Simulation summary

amorphous HfO2 with 6.7 OH per nm², carrying the product of Ru(dmbd)(CO)3 → Ru(dmbd)(CO)2* + CO, reaction Ru(dmbd)(CO)2* + H2 → Ru(dmbd)(CO)(H2)* + CO, 1.19 nm² cell, gas at 10 Pa | transition-state theory on optB88-vdW//r²SCAN+rVV10 (remark: not checked against measurements; a higher saddle may lie on the way; one patch of a glass that a learned potential made; the ligand could probably leave far faster unaided; the precursor's own reaction is doubtful; the saddle covers only part of the step; with estimated vibrations) | log10 of the surface reaction rate constant relative to the adsorbed state, k in s⁻¹, T = 250 °C: 0.0
amorphous Si3N4 with 4.3×10¹⁴ cm⁻² NH2 and 4.3×10¹⁴ cm⁻² NH, reaction Ru(tmm)(CO)3 → Ru(tmm)(CO)2* + CO (Ru(tmm)(CO)3 = tricarbonyl(trimethylenemethane)ruthenium) at a full inhibitor layer of methanesulfonic acid (bound by MeSO3H + NH2* → CH3SO3* + NH3; 3.4 per nm²), in-plane cell area 1.16 nm², pressure of the gas 10 Pa | transition-state theory on rev-vdW-DF2//r²SCAN+rVV10 (remark: not checked against measurements; from a constrained structure, not a true saddle; its edge-sharing tetrahedra may be unusually reactive; one patch of a glass that a learned potential made; the slab has a lower form; with estimated vibrations) | log10 of the surface reaction rate constant relative to the adsorbed state, k in s⁻¹, T = 250 °C: -25.4
amorphous SiO2 with 4.1 OH per nm², reaction hexyne → C6H10(HO)* (in which the surface's Si-O bond parts, with what it took from the surface in brackets; hexyne = 3-hexyne), 1.45 nm² cell, gas at 10 Pa | transition-state theory on HSE06-D3(BJ)//r²SCAN+rVV10 (remark: r2SCAN+rVV10 missed its lab check on sticking probabilities; one patch of a glass that a learned potential made; the slab has a lower form; with estimated vibrations) | log10 of the surface reaction rate constant relative to the adsorbed state, k in s⁻¹, T = 250 °C: -8.4
amorphous Al2O3 with 7.2×10¹⁴ OH/cm², reaction O-H* + Ru(EtCp)2 → O-Ru(EtCp)* + EtCpH (Ru(EtCp)2 = bis(ethylcyclopentadienyl)ruthenium) at a full inhibitor layer of butylphosphonic acid (bound by BuPO3H2 + OH* → PC4H10O3* + H2O; 5.4 per nm²), in-plane cell area 1.11 nm², pressure of the gas 10 Pa | transition-state theory on ωB97M-V//r²SCAN+rVV10 (remark: not checked against measurements; from a constrained structure, not a true saddle; one patch of a glass that a learned potential made; the reference layer relaxed to a lower form; the slab has a lower form; with estimated vibrations) | log10 of the surface reaction rate constant relative to the adsorbed state, k in s⁻¹, T = 250 °C: -105.9
W (110), bare, reaction MoCl5 → MoCl4* + Cl* at a full inhibitor layer of butylamine (bound by BuNH2 → C4H10N* + ½ H2; 6.1 per nm²), less one molecule per cell,, in-plane cell area 1.48 nm², pressure of the gas 10 Pa | transition-state theory on rev-vdW-DF2//r²SCAN+rVV10 (remark: not checked against measurements; from a constrained structure, not a true saddle; other bonds change too; the adsorbed precursor is ionized, so this holds only at about one per cell; the inhibitors move aside, over an unknown barrier; the top may be a constrained point on the way into the layer; with estimated vibrations) | log10 of the surface reaction rate constant relative to the adsorbed state, k in s⁻¹, T = 400 °C: 3.1
pristine (100) surface of TiN, reaction OctSH → C8H17S* + H* (by S-H scission, with the H going to the surface's N; OctSH = 1-octanethiol), in-plane cell area 1.78 nm², pressure of the gas 10 Pa | transition-state theory on rev-vdW-DF2//r²SCAN+rVV10 (remark: this method missed its lab check on sticking probabilities) | log10 of the surface reaction rate constant relative to the adsorbed state, k in s⁻¹, T = 250 °C: 10.6
Ru (0001), bare, reaction MoO2Cl2 → MoOCl2* + O* at a full inhibitor layer of bis(dimethylamino)dimethylsilane (bound by SiMe2(NMe2)2 → SiC6H17N2* + ½ H2; 1.9 per nm²), in-plane cell area 1.57 nm², pressure of the gas 10 Pa | transition-state theory on optB88-vdW//r²SCAN+rVV10 (remark: not checked against measurements; from a constrained structure, not a true saddle; the adsorbed precursor is ionized, so this holds only at about one per cell; the inhibitors move aside, over an unknown barrier; the rate leaves out the wait in a deeper state, so may be far too fast; the top may be a constrained point on the way into the layer; with estimated vibrations) | log10 of the surface reaction rate constant relative to the adsorbed state, k in s⁻¹, T = 400 °C: 10.1
amorphous TiO2 with 4.1×10¹⁴ OH/cm², reaction O-H* + MoCp2H2 → O-MoH2(C5H5)* + CpH (MoCp2H2 = bis(cyclopentadienyl)dihydridomolybdenum), in-plane cell area 1.46 nm², pressure of the gas 10 Pa | transition-state theory on rev-vdW-DF2//r²SCAN+rVV10 (remark: this method missed its lab check on sticking probabilities; a lower path may exist; one patch of a glass that a learned potential made; with estimated vibrations) | log10 of the surface reaction rate constant relative to the adsorbed state, k in s⁻¹, T = 250 °C: -1.6